DFT results

W2Mo2S7Se (Pm) (-0.5% biaxial strain in the (001) plane) was studied in LDA (remark: doubtful: the k-points may have missed a band edge, or a crossing of bands), where its electron band mass equals 0.55 mₑ. NbTiV2Si4 (Pmmm, #47) was studied in optB88-vdW, where its density of states N(E) averaged over approximately E_F ± 0.2 eV equals 0.678 states/eV per atom. Within vdW-DF-cx, In3P2Sb (C222_1, #20) is found to have a total-energy difference E − E(ordered I-4m2) of -10.24 meV per atom. ZrSi2N4 (R3m) was studied in PBEsol, where its cell volume per atom equals 10.4 Å^3/atom.